PET-OMAD-S (machine-learned potential) gives AlAsO4 [F-43m] (remark: without LO-TO splitting) a maximum zone-center phonon frequency (no LO-TO splitting) of 1082 cm⁻¹.
hybrid DFT (HSE06) gives In2GaN3 [Imm2] a calculated band-gap energy of 1.1 eV.
r²SCANh predicts that Ag2ZnSiSSe3 [Cm] has a volume of 23 Å^3/atom.
DFT (r2SCAN) predicts that NbRhAg2 [P4/mmm] (at the lattice parameters of NbRhCo2) has a mean density of states in a window of roughly ±0.2 eV centred on EF of 0.943 states/eV per atom and a ⟨vF⟩ of 3.452 10⁵ m/s.
DFT-PBEsol predicts that Sr2GeO4 [I4/mmm] has a volume of 13 Å^3/atom.
PET-OMat-S (machine-learned potential) gives Sn5GeSi3C [Cm] (-4.5% biaxial strain in the (001) plane) (remark: without LO-TO splitting) a maximum zone-center phonon frequency (no LO-TO splitting) of 537 cm⁻¹.
DFT-PBEsol gives SrCa2Sb2 [P-3m1] a single-crystal elastic constant C13 of 24.91 GPa, a single-crystal elastic constant C33 of 33.94 GPa, a single-crystal elastic constant C44 of 25.71 GPa, a Poisson's ratio (Voigt–Reuss–Hill average) of 0.276, an isotropic aggregate VP of 3.771 km s⁻¹ and a polycrystalline transverse sound velocity of 2.096 km s⁻¹.
SevenNet-l3i5 (machine-learned potential) predicts that Cs2RbInF6 [Fm-3m] has a volume of 22 Å^3/atom.